Calculated properties

O migration along the Ti-terminated Ir(111)/TiN(111) coincidence interface, lattices matched 16:13 by surface cells, in-plane rotation 13.9°, TiN lattice strained to fit by 0.8% and 0.8%
functional: RPBE
remark: the same calculation in r2SCAN missed its lab check; an idealized interface; metastable, as the host can rebuild around the defect
segregation energy from the Ir lattice interior, most stable bulk site as reference (negative = stable segregation): -2.91 eV

H diffusion along the coincidence interface between Ir (111) and the O-terminated (0001) face of α-quartz SiO$_{2}$, lattices matched 13:4 by surface cells, in-plane rotation 13.9°, SiO$_{2}$ lattice strained to fit by -0.4% and -0.4%
functional: PBEsol
remark: the same calculation in r2SCAN missed its lab check; an idealized interface
segregation energy from the Ir lattice interior, most stable bulk site as reference (negative = stable segregation): -2.14 eV

migration of W along a Σ3 [1$\bar{1}$0](111) symmetric tilt grain boundary in fcc-Ir
functional: PBEsol
remark: the same calculation in r2SCAN missed its lab check
segregation energy from the Ir lattice interior, most stable bulk site as reference (negative = stable segregation): -0.08 eV

Cl diffusion along the Ir(111)/Si-terminated 3C-SiC(111) coincidence interface, lattices matched 4:3 by surface cells, in-plane rotation 30°, SiC lattice strained to fit by 1.9% and 1.9%
functional: PBEsol
remark: the same calculation in r2SCAN missed its lab check; an idealized interface
segregation energy from the Ir lattice interior, most stable bulk site as reference (negative = stable segregation): -1.98 eV